Calculated properties

## m-ZrO2 (010) slab in vacuum (P21/c, 6 cation layers), H2O adsorbed on both faces, 4 per 27 Å² on each
one-shot HSE06 on r2SCAN+rVV10 orbitals and geometries results
remark: this method missed its lab check; some molecules are loosely bound and turn easily; sensitive to the arrangement of H; the k-mesh can miss a band edge
ionisation potential from the bulk valence band maximum averaged over the two faces: 7.59 eV

## CH3/Pt(111) adsorption system
detailed balance with unit sticking on r2SCAN+rVV10//rev-vdW-DF2 results
remark: the same calculation in rev-vdW-DF2 missed its lab check on binding energies
log10(k_des/s⁻¹) at 200 °C: -6.8
log10(k_des/s⁻¹) at 300 °C: -3.0
log10(k_des/s⁻¹) at 400 °C: -0.2

## anatase TiO2 with 4 La for Ti and 2 O vacancies in 8 formula units, lowest arrangement found, stress-free, space group P21/c, the ideal anatase cell's axes a ≤ b
LDA results
remark: not checked against measurements; the anatase cell is probably only metastable; the anatase cell is partly reconstructed
unit cell parameter a: 3.711 Å
cell parameter along the b axis: 3.969 Å
length of lattice vector c: 11.673 Å
Vf.u.: 42.61 Å3
maximum deviation from 90° of the angles between lattice vectors: 7.5 °

## amorphous oxide with a metal composition of In:Ga:Zn = 1:1:4, O atom (bonded to 1 Ga and 2 Zn; 3.97 Å from the defect) at an O vacancy (charge 0; the missing O was bonded to 4 Zn; nearest metals Zn at 1.5 Å, Zn at 1.8 Å, Zn at 1.9 Å, Zn at 2.8 Å and Zn at 3.3 Å)
r2SCAN results
remark: such values missed their lab check; a learned potential made the glass
NQCC C_Q for ¹⁷O: 4.26 MHz
electric field gradient asymmetry parameter: 0.39

## Au1 La1 (Cmcm, No. 63), b > c > a
PBEsol + Boltzmann transport with electron-phonon scattering results
remark: the same calculation in r2SCAN missed its lab check
electrical resistivity due to phonon scattering at 295 K, current along a: 23.1 uOhm cm
phonon-limited electrical resistivity along b at 295 K: 24.7 uOhm cm
ρph along the c axis at 295 K: 22.6 uOhm cm
phonon-limited resistivity 3/Tr(σ) at 295 K: 23.5 uOhm cm
electron mean free path λ at 295 K, from the ρλ product and the phonon-limited resistivity: 6.85 nm

## bare CoSi2(111), ending in a Si-Co-Si trilayer, surface Co atom (bonded to 7 Si, and to C of the adsorbate; 0.5 Å below the adsorbate-free surface's top heavy atom) beside reacted CF2 (split into CF (on Co and Si) and F (on Si)), coverage 0.91 per nm²
r2SCAN on r2SCAN+rVV10 geometries results
remark: other products may be lower
atoms-in-molecules (AIM) charge on Co in the ground state: -0.67 e
final-state Bader charge of Co, including the core-hole charge: -0.47 e

## zinc-blende GeSi, sodium dopant on a germanium site
DD-RSH-CAM results
remark: a further charge may be stable
most positive thermodynamically stable charge state: 0.00 e
lower end of the stable charge-state range: -2 e

## greenockite (CdS), carbon dopant on a sulfur site
r2SCAN+rVV10 results
r_min(C–S), charge state q = +3: 1.59 Å
carbon displacement from the lattice site in the +3 charge state: 1.44 Å
r_min(C–Cd), charge state q = 0: 2.23 Å
carbon displacement from the lattice site in the 0 charge state: 0.06 Å

## high-Σ asymmetric grain boundary in fcc Rh (Σ75, 52.2°, planes (3 -4 0)/(2 -11 10)) with interstitial C, site 2 of 141, sorted from most to least stable with an ML potential, 0.92 solute atoms nm⁻²
RPBE results
remark: not checked against measurements
binding energy relative to the solute's most stable bulk Rh site, negative when bound: -0.59 eV

## amorphous oxide with a metal composition of In:Ga:Zn = 3:1:1, O atom (bonded to 1 In, 1 Ga and 1 Zn; 3.24 Å from the defect) at an O vacancy holding one H (charge -1; as H on metal; the missing O was bonded to 2 In and 1 Zn; nearest metals Ga at 1.1 Å, Zn at 1.8 Å, Zn at 2.0 Å, In at 3.3 Å and Zn at 3.4 Å)
LAK on r2SCAN geometries results
remark: such values missed their lab check; a learned potential made the glass; it may ionize in a larger cell; metals trap two of the electrons, and in HSE06 such forms are almost never as stable as charge +1
NQCC C_Q for ¹⁷O: 4.48 MHz

## bare W(110), reaction Hf(NMe2)4 → Hf(NMe2)3* + NMe2* (Hf(NMe2)4 = tetrakis(dimethylamido)hafnium) at a full inhibitor layer of butanethiol (bound by BuSH → C4H9* + S* + ½ H2; 2.7 per nm²), less one molecule per cell,, 1.48 nm² cell, gas at 10 Pa
transition-state theory on rev-vdW-DF2//r2SCAN+rVV10 results
remark: not checked against measurements; the product can fall back, so it assumes a further step that takes 1 s; with estimated vibrations
log10 of the net turnover frequency in s⁻¹ at 150 °C, neglecting competing reactions: -3.7
log10 of the net turnover frequency in s⁻¹ at 250 °C, neglecting competing reactions: -6.7
log10 of the net turnover frequency in s⁻¹ at 350 °C, neglecting competing reactions: -8.8

## N1 Nb2 (P-31m, No. 162), vacancy-assisted molybdenum migration, substitutional on the Nb site, paired with V_Nb
PBEsol on r2SCAN geometries results
remark: the same calculation in r2SCAN missed its lab check; a lower path may be missing
activation energy of diffusion at a fixed vacancy concentration: 3.19 eV

## aqueous Cl⁻ association ([Sr(H2O)9]²⁺ + Cl⁻ = [SrCl(H2O)7]⁺ + 2 H2O)
PBE0-D3(BJ)/SMD//B3LYP-D4 with 12 explicit outer waters results
remark: the same calculation in ωB97M-V/SMD missed its lab check; the method's mean absolute error on like measurements is 2.2 log units
common logarithm of the equilibrium binding constant at 25 °C: 0.4

## bare wurtzite ZnO(10-10), ordered monolayer of the phosphonic acid C8H19O3P (R-PO(OH)2 → RPO3H* + H*, R = octyl, H* on a surface anion), Γ = 3.98 molecules nm⁻², 2/cell
rev-vdW-DF2 results
remark: this kind of calculation missed its lab check; a proton has passed between the heads, so the equation gives their average form
molecular layer thickness, taken as the vertical distance from the uncoated surface's top atom to the layer's top atom, H not counted: 10.8 Å

## the Rh vacancy on Rh/Si-terminated MnP-type RhSi(101), top atoms shifted to the lowest form found in the cut's own cell
r2SCAN + transition-state theory with r2SCAN vibrations results
remark: this method missed its lab check on pure metals' adatoms; a lower path may exist
log10 of the defect diffusion coefficient in cm²/s at 300 °C perpendicular to [010]: -24.0
log10 of the surface mass-transport diffusivity δD (cm³/s) at 100 °C across [010], stoichiometric crystal: -60.5
log10 of the surface mass-transport diffusivity δD (cm³/s) at 300 °C across [010], stoichiometric crystal: -42.3
log10 of the surface mass-transport diffusivity δD (cm³/s) at 400 °C across [010], stoichiometric crystal: -37.2

## W-doped Mo(100) (one substitutional dopant, site 1.4 Å below the surface)
rev-vdW-DF2 results
W height above the topmost atoms of the clean surface: -1.44 Å
off-site relaxation distance of tungsten: 0.04 Å
shortest W–Mo distance: 2.52 Å
net Bader charge of W: -0.06 e
maximum host-atom displacement Δr_max: 0.31 Å

## amorphous InGaZnO4, O atom (of a hydroxyl; neighbours Ga at 2.11 Å (which has 5 O), Zn at 2.11 Å (6 O), In at 2.19 Å (5 O); H at 0.969 Å; 0.97 Å from the defect) at interstitial H (charge +1; as a hydroxyl; nearest metals Ga at 2.6 Å, In at 2.6 Å, Zn at 2.6 Å, Zn at 2.9 Å and Ga at 3.2 Å), 1 eV broadening, energies calibrated against the measured ZnO peak
r2SCAN with a full core hole results
remark: such values missed their lab check; a learned potential made the glass; includes a lasting rearrangement of the glass
X-ray absorption onset E_onset at the O K edge (0.25 Mb criterion): 533.79 eV
absorption-weighted mean photon energy ⟨E⟩ at the O K edge from 528 to 548 eV: 539.53 eV
O K-edge XAS peak position (1st of 2 peaks): 535.8 eV
energy of the 2nd of 2 maxima in the oxygen K-edge X-ray absorption spectrum: 541.9 eV

## diamond (C), interstitial helium diffusion, path: the lowest for long-range travel, charge 0
HSE06 results
Em: 2.33 eV

## bare (001) surface of the monoclinic polymorph of HfO2, ordered monolayer of the thiol C12H10S (R-SH → RS* + H*, R = biphenyl-4-yl, H* on a surface anion), Γ = 2.53 molecules nm⁻², 2/cell
BEEF-vdW on rev-vdW-DF2 geometries results
remark: this kind of calculation missed its lab check; such changes were mostly too negative; includes a rearrangement of the surface
work function shift ΔΦ on coating (vacuum-level step, excluding band bending): -0.48 eV

## supported Mn_4 cluster on a single layer of MoS2, lowest-energy isomer identified, without surface reaction
rev-vdW-DF2 results
remark: the same calculation in r2SCAN+rVV10 missed its lab check; rests on an intact structure that is metastable against reacting with the surface; its magnetic state differs between methods
Eb = [n E_adatom/slab − E_cluster/slab − (n − 1) E_slab]/n: 1.05 eV
dissociation energy for loss of one atom as an isolated adatom: 1.69 eV
binding energy per atom relative to free atoms (positive = bound): 2.03 eV
energy to split into supported clusters of 2 and 2 atoms: 2.08 eV

## the gas-phase reaction WOI4 → WI4 + O
a collision-limit estimate on CCSD(T)//PBE0-D3(BJ) with Lindemann falloff results
remark: not checked against measurements
log k upper limit (base 10, k in s⁻¹) at 300 °C and 100 Pa N2: -32.7

## clean Ru(0001), reaction Ta(NMe2)5 → C10H29N5Ta* + H* (by C-H scission; Ta(NMe2)5 = pentakis(dimethylamido)tantalum) at a full inhibitor layer of acetylacetone (enol) (bound by Hacac → C5H7O2* + ½ H2; 2.5 per nm²), less one molecule per cell,, 1.57 nm² supercell
optB88-vdW//r2SCAN+rVV10 results
remark: not checked against measurements; a product has no bond to the surface, and might desorb
reaction energy from the separated reactants to the adsorbed products: -0.81 eV

## zinc blende GaN with Ca on 12.5% of the cation sites and Si on 12.5% of the cation sites, stress-free, one quasi-random Ga36Ca6Si6N48 cell
r2SCAN results
remark: not checked against measurements
a lattice parameter: 4.543 Å

## Si(100)-(2×1):Cl with one Cl per dimer atom, etch step (*O)(*Si)(*SiCl)SiCl + HCl(g) → (*Si)(*SiCl)SiCl2···*OH (HCl adding across the Si-O back bond; O inserted in one of its back bonds), 1.18 nm² surface cell
transition-state theory on RPBE//r2SCAN+rVV10 results
remark: r2SCAN+rVV10 missed its lab check on barriers
log10(r/s⁻¹) for barrier crossing per vacant site from the gas at 1 Torr and 25 °C: -30.9
log10(r/s⁻¹) for barrier crossing per vacant site from the gas at 1 Torr and 250 °C: -16.6
log10(r/s⁻¹) for barrier crossing per vacant site from the gas at 1 Torr and 600 °C: -8.8